Simulation summary

hexagonal Ir2La2I [#194], neutral I vacancy, 30-atom cell; PBE; N(E) within ~0.4 eV of E_F: 0.719 states/eV per atom